{"formula": "amorphous SiO2 with 4.1×10¹⁴ OH/cm²", "case": "Co(CO)3(NO) adsorbed on a full inhibitor layer of (dimethylamino)trimethylsilane (bound by SiMe3(NMe2) + H* → SiC3H9* + C2H7N; 2.8 per nm²), 1.45 nm² supercell", "xc": "r²SCAN+rVV10", "remark": "one patch of a glass that a learned potential made; the slab has a lower form", "d(O_ads–Si_surf), shortest [angstrom]": 3.44, "z-position of the precursor Co relative to the top heavy atom of the undisturbed layer [angstrom]": 0.5, "net Bader charge of the adsorbed molecule [e]": -0.02}